Calculated properties

4H-SiC [P63mc], Be on Si's site next to interstitial F, 4H polytype, charge -1, on the Si site with 4 C at 1.89 to 1.90 Å, atom: Be with 1 F at 1.54 Å and 3 C at 1.80 to 1.87 Å, part of the defect / r²SCAN ΔSCF (remark: such values missed their lab check, which had only other elements; functionals differ on Be's initial-state shifts) / initial-state part of the Be 1s shift (relative to Be on Si's site at charge -2): 0.75 eV / final-state (screening) part of the Be 1s shift (relative to Be on Si's site at charge -2): 0.33 eV
2H-MoSe2 (P63/mmc) with F on 6.25% of the Se sites (2.0×10²¹ cm⁻³), bulk layered crystal, periodic array of neutral dopants, at the undoped r2SCAN+rVV10 lattice, site symmetry m, no spin-orbit coupling / LAK on r²SCAN+rVV10 geometries (remark: not checked against measurements; another form is close in energy, and other methods may prefer it) / share of the conduction band edge on F: 2.0 % / spin splitting of the conduction band edge (minority minus majority): 0.019 eV
uncovered (111) face of aluminum, surface Al atom (bonded to 8 Al, and to Ru of the adsorbate; 0.1 Å below the adsorbate-free surface's top heavy atom; one of 2 alike) beside the adsorbed product of the step RuCp2 → Ru(C5H5)* + C5H5*, adsorption density 0.91 nm⁻² / PBEsol ΔSCF on r²SCAN+rVV10 geometries (remark: its lab check passed, but had no case like this; the product may have lower forms) / core-level Al 2p3/2 binding energy (from the Fermi level, calibrated to one measured line): 72.25 eV / core-level Al 2p3/2 binding-energy shift (relative to the substrate's own line): -0.39 eV
bixbyite-structure Y2O3(111) after fluorination, 9.3 F·nm⁻², etch step *YF2 + HCl(g) → *YF2-Cl + H (on 1 O) (HCl splitting its H-Cl bond), site Y initially bonded to O at 2.20, 2.22, 2.28, 2.33 Å and F at 2.29, 2.38 Å, 1.94 nm² cell / HSE06-D3(BJ)//r²SCAN+rVV10 (remark: not checked against measurements; the surface has many forms, and lower ones may exist) / adsorption energy before reaction (negative if bound): -0.37 eV / reaction energy (from the separated reactants to the product): -1.71 eV
zircon (ZrSiO4), vacancy–fluorine defect pair (V_Si–F_O), charge 0, spin 1/2, about Cs symmetry, nucleus: Si with 4 O at 1.62 to 1.64 Å, 4.33 Å from the atom with the most spin, mean of 2 alike / HSE06 (remark: the isotropic part lacks core polarization) / isotropic ²⁹Si hyperfine coupling a: 0.57 MHz / axial ²⁹Si hyperfine coupling b (A∥ = a + 2b): -0.13 MHz
a-InGaZnO4 with 6.9 surface OH sites per nm², band of the rock of CH3 bonded to C (the highest in wavenumber of 4 such; one mode per cell) at the reacting site before the step O-AlMe(OiPr)* + H2O → O-Al(OH)(OiPr)* + CH4 (earlier: AlMe2(OiPr) monomer binds at O-H and loses Me as CH4), slab model with a cell area of 1.2 nm² / r²SCAN+rVV10 (remark: one small patch, and a learned potential made the glass) / share of the named motion in the band: 70 %
Sn [I41/amd], white-tin-type structure, in tension along [110], other stresses relaxed / PBEsol / true tensile stress (at 11.2% tensile strain): 4.01 GPa / true tensile stress (at 12.5% tensile strain): 3.78 GPa
adsorbed Al(Me-amd)(C2H5)2 on RuAl(110) with Al/Ru termination, Me-amd: N,N'-dimethylacetamidinate / rev-vdW-DF2 / shortest bond from adsorbate Al to surface Ru: 2.49 Å / shortest bond from adsorbate Al to surface Al: 2.66 Å / shortest bond from adsorbate C to surface Ru: 2.34 Å / shortest bond from adsorbate N to surface Al: 2.01 Å / shortest bond from adsorbate N to surface Ru: 2.29 Å / longest Al-C bond length within the adsorbate: 2.20 Å
glassy Sc2O3, one triplet O2 molecule, closest guest–host pair O···O at 2.02 Å, in one cell's bottleneck centred 1.96 Å from the nearest atom of the glass without the guest / r²SCAN on r²SCAN+rVV10 geometries (remark: not checked against measurements; a learned potential made the glass; bonds of the glass change; the search can miss sites where the gas takes an electron or reacts; for the intact gas, which may also react with the glass; the gas is partly an ion, which semilocal DFT favours; some of the gas's spin passes to the glass; a lower path may be missing) / barrier to permeation (highest point of the easiest path through the glass, relative to the free gas): 4.47 eV / barrier to diffusion (highest point of the easiest path through the glass, relative to the lowest site): 2.80 eV
Si2H6 on the fluorinated rutile TiO2(110) surface carrying 5.2 terminal and 5.2 bridging F atoms per nm², molecular adsorbate, areal density 0.87 nm⁻² / ωB97M-V//r²SCAN+rVV10 (remark: not checked against measurements; depends on the slab's thickness; the surface is metastable, as it has a lower form; at best metastable, as a reacted form is lower in r2SCAN+rVV10) / adsorption energy (negative if bound): -0.31 eV
amorphous indium gallium zinc oxide with an atomic ratio of In:Ga:Zn = 2:3:1, O atom (bonded to 1 In and 2 Ga; 3.71 Å from the defect) at an O vacancy (charge +2; the missing O was bonded to 1 In and 2 Ga; nearest metals In at 2.0 Å, Ga at 2.3 Å, Ga at 2.5 Å, Ga at 3.5 Å and Ga at 3.7 Å) / r²SCAN (remark: such values missed their lab check; a learned potential made the glass; includes a lasting rearrangement of the glass) / quadrupole coupling C_Q of ¹⁷O: 5.14 MHz / field-gradient asymmetry η: 0.50
silanol-terminated SiO2(101) in the α-cristobalite structure, αOH = 4.9 OH/nm² (single silanols only), reaction O-Zr(MeCp)2(OMe)* + O3 → O-Zr(MeCp)(OMe)(MeCpO3)* (oxidant's insertion; following O-H* + Zr(MeCp)2Me(OMe) → O-Zr(MeCp)2(OMe)* + CH4; the grafted Zr is bonded to one O of the surface), 1.63 nm² simulation cell / r²SCAN+rVV10 / length of the new C-O bond in the product (shorter of two): 1.45 Å / length of the new C-O bond in the product (longer of two): 1.46 Å